{"formula": "NiAs-type CrTe", "sg": "P63/mmc", "case": "(10-10) surface, 3.6 Å film", "xc": "PBE", "mean distance to the closest neighbouring atom [Å]": 2.810, "separation of the film's two opposite outermost atomic planes [Å]": 2.154, "shortest nearest-neighbor distance [Å]": 2.810}